Simulation summary

r²SCAN gives the Al-F complex (substitutional Al and off-center substitutional F on two Ru sites) in Ru [P6₃/mmc, no. 194] (96-site supercell, pair separation 3.46 Å, lattice-site separation 3.79 Å, 2 common host neighbors, F coordinated by 3 Ru) (remark: this method missed its lab check on indium's pairs in Cu and Ag; may include binding to the vacancy beside F; the interaction reaches far, so further shells and periodic images may matter) an E_bind (> 0 attractive, < 0 repulsive) of -0.043 eV.
RPBE on rescaled r2SCAN geometries predicts that interstitial C paired with Co substituting for Cu in Cu (copper) [Fm-3m, cubic] (separated by 1.77 Å, 4 host atoms adjacent to both, 5 Cu around C, 108-site supercell) (remark: not checked against measurements; the functionals find different magnetic states) has an E_bind (> 0 attractive, < 0 repulsive) of 0.882 eV.
HSE06+rVV10 on r2SCAN+rVV10 geometries predicts that one Cs atom on a perfect GaSe monolayer without a substrate (remark: the same calculation in r2SCAN+rVV10 missed its lab check) has a depth of the deepest binding site below the free-atom energy (positive if bound) of 1.26 eV.
rev-vdW-DF2 on r2SCAN+rVV10 geometries predicts that single S atom, free-standing graphene, 21.8° tilt grain boundary of 5- and 7-rings (remark: barely checked against measurements; a lower site may be missing) has an energy released on binding the free atom at its most stable site of 1.31 eV and an energy relative to an adatom on the pristine sheet, at its deepest site of -0.47 eV.
HSE06+rVV10 on r2SCAN+rVV10 geometries predicts that one Ca atom on free-standing graphene with a six-atom hole (one ring) whose 6 rim atoms each carry one F (remark: the same calculation in r2SCAN+rVV10 missed its lab check; a lower state that displaces an atom of the sheet isn't counted) has a depth of the deepest binding site below the free-atom energy (positive if bound) of 1.59 eV and an energy at the most stable site relative to an adatom on the pristine sheet of -0.69 eV.
rev-vdW-DF2 on r2SCAN+rVV10 geometries predicts that isolated Sr atom on defective free-standing ML 1T-HfS2 (one V_S, upper S sublayer) (remark: the same calculation in r2SCAN+rVV10 missed its lab check) has a depth of the deepest binding site below the free-atom energy (positive if bound) of 3.12 eV and an energy at the most stable site relative to an adatom on the pristine sheet of 0.27 eV.
HSE06+rVV10 on r2SCAN+rVV10 geometries predicts that one Fe atom on free-standing monolayer 1H-MoSe2 with a vacancy of one Mo and all its six Se neighbours (remark: the same calculation in r2SCAN+rVV10 missed its lab check; the empty opening is metastable; a lower state that displaces an atom of the sheet isn't counted) has a depth of the deepest binding site below the free-atom energy (positive if bound) of 4.36 eV and an energy at the most stable site relative to an adatom on the pristine sheet of -3.63 eV.
RPBE on rescaled r2SCAN geometries predicts that the complex of substitutional Cu_Mo with off-centre F_Mo in Mo (molybdenum) [Im-3m, cubic] (periodic simulation cell of 108 sites) (remark: the same calculation in r2SCAN missed its lab check on indium's pairs in Cu and Ag; may include binding to the vacancy beside F; the interaction reaches far, so further shells and periodic images may matter) has an E_bind for the most energetically favourable geometry found (positive if bound) of 0.507 eV.
RPBE on r2SCAN+rVV10 geometries gives one rhenium atom on free-standing monolayer 1H-MoSe2 with a vacancy of one molybdenum and all its six selenium neighbours (remark: the same calculation in r2SCAN+rVV10 missed its lab check; includes a lasting relaxation of the sheet; the empty opening is metastable; a lower state that displaces an atom of the sheet isn't counted) a depth of the deepest binding site below the free-atom energy (positive if bound) of 7.12 eV and an energy at the most stable site relative to an adatom on the pristine sheet of -6.55 eV.
r2SCAN+rVV10 predicts that an isolated Li atom on suspended defect-free graphene, strained 2% biaxially in tension (remark: this method missed its lab check) has a depth of the deepest binding site below the free-atom energy (positive if bound) of 1.58 eV, a ΔE_TS for atom permeation, referenced to the gas-phase atom of 5.09 eV, a most favourable site energy per Li atom relative to bulk Li of 0.04 eV and a saddle-point energy for Li permeation through the sheet, relative to bulk Li of 6.71 eV.
r2SCAN+rVV10 gives Ca adatom on freestanding 1H-MoS2 (monolayer) with one Mo atom substituted by Nb (remark: this method missed its lab check) a depth of the deepest binding site below the free-atom energy (positive if bound) of 3.62 eV, a ΔE_TS for atom permeation, referenced to the gas-phase atom of 4.29 eV, a most favourable site energy per Ca atom relative to bulk Ca of -1.38 eV, a saddle-point energy for Ca permeation through the sheet, relative to bulk Ca of 6.53 eV, an energy at the most stable site relative to an adatom on the pristine sheet of -1.85 eV and a relative energy of the pass-through transition state (zero: adatom on pristine sheet) of 6.05 eV.
RPBE on r2SCAN+rVV10 geometries predicts that Cd adatom on a free-standing 1T-HfSe2 monolayer with a nearest-neighbour Se divacancy across the layer, one vacancy in the top and one in the bottom face (remark: the same calculation in r2SCAN+rVV10 missed its lab check; the empty opening is metastable) has a depth of the deepest binding site below the free-atom energy (positive if bound) of 0.47 eV, a ΔE_TS for atom permeation, referenced to the gas-phase atom of 1.01 eV, an energy at the most stable site relative to an adatom on the pristine sheet of -0.63 eV and a relative energy of the pass-through transition state (zero: adatom on pristine sheet) of 0.85 eV.